With HSE06 (relaxed in HSE06), we obtain for vacant O site in amorphous In–Ga–Zn oxide (In:Ga:Zn = 1:2:1) (remark: a learned potential made the glass; probably too shallow; leaves out levels buried in the valence band) a SD over sites of the filled KS defect level, q = 0 of 0.30 eV. Calculations on H_i in a-In-Zn-O (In:Zn = 1:3) with HSE (remark: a learned potential made the glass; not checked against measurements; leaves out levels buried in the valence band; some of its traps are shallow in r2SCAN, and may ionise in a larger cell) yield a standard deviation over sites of the filled Kohn-Sham defect level (charge -1, as a hydroxyl beside two trapped electrons) of 0.38 eV. With DD-PBE0, we obtain for an O vacancy holding one H in amorphous InGaZnO4 (cooled at 270 K/ps) (remark: a learned potential made the glass; not checked against measurements; leaves out levels buried in the valence band; some of its traps are shallow in r2SCAN, and may ionise in a larger cell) a SD over sites of the filled KS defect level, q = -1 of 0.51 eV. Calculations on H_O in a-InGaO (In:Ga = 2:1) with HSE (remark: a learned potential made the glass; not checked against measurements; leaves out levels buried in the valence band; some of its traps are shallow in r2SCAN, and may ionise in a larger cell) yield a SD over sites of the filled KS defect level, q = -1 of 0.38 eV. Calculations on an O vacancy holding one H in amorphous In-Zn oxide (In:Zn = 2:1) with DD-PBE0 (remark: a learned potential made the glass; not checked against measurements; leaves out levels buried in the valence band; some of its traps are shallow in r2SCAN, and may ionise in a larger cell) yield a SD over sites of the filled KS defect level, q = -1 of 0.36 eV. Calculations on an O vacancy holding one H in amorphous In2O3 with DD-PBE0 (remark: a learned potential made the glass; not checked against measurements; only 7 of 21 sites gave a value; leaves out levels buried in the valence band; some of its traps are shallow in r2SCAN, and may ionise in a larger cell) yield a SD over sites of the filled KS defect level, q = -1 of 0.34 eV. With DD-PBE0, we obtain for H_i in a-In-Zn-O (In:Zn = 1:1) (remark: a learned potential made the glass; not checked against measurements; leaves out levels buried in the valence band; some of its traps are shallow in r2SCAN, and may ionise in a larger cell) a standard deviation over sites of the filled Kohn-Sham defect level (charge -1, as a hydroxyl beside two trapped electrons) of 0.40 eV. With r²SCAN, we obtain for H_i in a-In-Zn-O (In:Zn = 5:1) (remark: a learned potential made the glass; not checked against measurements; leaves out levels buried in the valence band; some of its traps are shallow in r2SCAN, and may ionise in a larger cell) a standard deviation over sites of the filled Kohn-Sham defect level (charge -1, as a hydroxyl beside two trapped electrons) of 0.22 eV. With HSE06 (relaxed in HSE06), we obtain for H_O in a-InGaO (In:Ga = 1:1) (remark: a learned potential made the glass; not checked against measurements; leaves out levels buried in the valence band; some of its traps are shallow in r2SCAN, and may ionise in a larger cell) a SD over sites of the filled KS defect level, q = -1 of 0.39 eV. With HISS, we obtain for H interstitial in amorphous In-Ga-Zn-O (In:Ga:Zn = 3:1:2) (remark: a learned potential made the glass; not checked against measurements; leaves out levels buried in the valence band; some of its traps are shallow in r2SCAN, and may ionise in a larger cell) a standard deviation over sites of the filled Kohn-Sham defect level (charge -1, as a hydroxyl beside two trapped electrons) of 0.46 eV. Calculations on an O vacancy holding one H in amorphous In-Ga-Zn oxide (In:Ga:Zn = 2:1:2) with r²SCAN (remark: a learned potential made the glass; not checked against measurements; leaves out levels buried in the valence band; some of its traps are shallow in r2SCAN, and may ionise in a larger cell) yield a SD over sites of the filled KS defect level, q = -1 of 0.25 eV. Calculations on H_i in a-Ga-Zn-O (Ga:Zn = 1:5) with HSE06 (relaxed in HSE06) (remark: a learned potential made the glass; not checked against measurements; leaves out levels buried in the valence band; some of its traps are shallow in r2SCAN, and may ionise in a larger cell) yield a standard deviation over sites of the filled Kohn-Sham defect level (charge -1, as a hydroxyl beside two trapped electrons) of 0.39 eV. With HISS, we obtain for H_O in a-GaZnO (Ga:Zn = 5:1) (remark: a learned potential made the glass; not checked against measurements; leaves out levels buried in the valence band) a SD over sites of the filled KS defect level, q = -1 of 0.35 eV. Calculations on an O vacancy in amorphous In-Ga-Zn oxide (In:Ga:Zn = 1:4:1) with DD-PBE0 (remark: a learned potential made the glass; may be too deep; leaves out levels buried in the valence band; some of its traps are shallow in r2SCAN, and may ionise in a larger cell) yield a SD over sites of the filled KS defect level, q = 0 of 0.45 eV. With DD-PBE0, we obtain for substitutional hydrogen on an oxygen site, H_O, in amorphous indium gallium zinc oxide (In:Ga:Zn = 2:1:1) (remark: a learned potential made the glass; not checked against measurements; leaves out levels buried in the valence band; some of its traps are shallow in r2SCAN, and may ionise in a larger cell) a SD over sites of the filled KS defect level, q = -1 of 0.40 eV.